{"formula": "gas-phase reaction Al(CH3CH(CH2)CH3)2(CH3O) → Al(CH3O) + CH3CH(CH3)CH2CH2CH(CH3)CH3", "xc": "ωB97M-V//PBE0-D3(BJ)", "remark": "not checked against measurements", "molar enthalpy of reaction at 298 K [kJ/mol]": 75.3}
{"formula": "CuAu-I ordered InGaAs2", "sg": "P-4m2", "case": "C on As's site next to C on As's site, In and Ga in alternate (001) planes (the real alloy is mostly random), charge +2, atom: C with 1 C at 1.26 Å and 1 Ga at 2.09 Å, part of the defect", "xc": "r²SCAN", "remark": "leaves out electrons in basins with no nucleus", "QTAIM atomic charge of C in the ground state [e]": -0.17}
{"formula": "InGaZnO4", "sg": "P2/m, #10", "case": "O_{i} center, cation-ordered structure, lowest-energy configuration for each charge state", "xc": "DD-r2SCAN", "remark": "not checked against measurements", "lowest principal value of the force dipole tensor at defect charge q = -2, Fermi level at the top of the valence band (positive when it dilates the crystal) [eV]": -1.0, "intermediate principal value of the elastic dipole tensor (positive = expansive) for charge state -2, Fermi level at the VBM [eV]": 11.1, "most positive principal value of the elastic dipole tensor for charge state -2, Fermi level pinned at the VBM (positive for an expansive defect) [eV]": 16.5}
{"formula": "α-cristobalite SiO2(101) slab with single (Q3) silanols at a coverage of 4.9 nm⁻²", "case": "Ta atom (bonded to 5 Cl, and to O of the surface) of intact adsorbed TaCl5, adsorbed at an areal density of 0.61/nm²", "xc": "HSE06 ΔSCF on r2SCAN+rVV10 geometries", "remark": "not checked against measurements; less sure for a transition metal in a compound", "Ta 4f7/2 chemical shift referenced to the tantalum atom bonded to 5 Cl in the free TaCl5 molecule [eV]": -0.77}
{"formula": "hydrogenated amorphous silicon, with 10% H (modelled as H12Si108)", "case": "one HCl molecule, at one cell's lowest site, centred 2.78 Å from the nearest atom of the undisturbed glass, closest contact H to Si 2.07 Å, at rest", "xc": "r2SCAN+rVV10", "remark": "a learned potential made the glass; for the intact gas, which may also react with the glass", "total Bader charge of the molecule [e]": -0.28, "intramolecular bond distance [Å]": 1.387, "maximum host-atom displacement [Å]": 0.14, "strain energy E_strain of the host glass [eV]": 0.15}
{"formula": "Si(100)-(2×1), with one H on each dimer atom", "case": "surface Si atom (bonded to 3 Si, and to O of the adsorbate; level with the adsorbate-free surface's top heavy atom) beside reacted HCOOH (turned into CH3O2 (with H from the slab, on Si)), coverage 0.85 per nm²", "xc": "PBEsol ΔSCF on r2SCAN+rVV10 geometries", "remark": "other products may be lower", "BE(Si 2p3/2) relative to E_vac of the surface prior to adsorption (single-line experimental calibration) [eV]": 104.78, "Si 2p3/2 core-level shift with respect to the substrate line [eV]": 0.79}
{"formula": "Kr + I system (two neutral atoms in free space)", "case": "lowest-energy state found, with respect to the isolated atoms", "xc": "scalar-relativistic r2SCAN", "remark": "not checked against measurements", "interaction energy at a separation of 0.7 Å [eV]": 965.5, "interaction energy at a separation of 0.8 Å [eV]": 589.4, "interaction energy at a separation of 0.9 Å [eV]": 372.6, "interaction energy at a separation of 1 Å [eV]": 246.2, "interaction energy at a separation of 1.1 Å [eV]": 168.3, "interaction energy at a separation of 1.2 Å [eV]": 117.3}
{"formula": "the reaction CCO* → C2* + O* on Mo(111)", "xc": "optB88-vdW//rev-vdW-DF2", "remark": "not checked against measurements", "reaction energy at infinite separation of the adsorbed species [eV]": -1.12}